Computed values

Compound & Space group & Theory & Local magnetic moment on Rh [μB] \\
\hline
Sr₃CaRhO₆ & R-3c & r2SCAN & 0.53 \\